DFT results

## GaAl3P3Sb (Amm2)
M05-2X results
calculated minimum direct band gap: 3.149 eV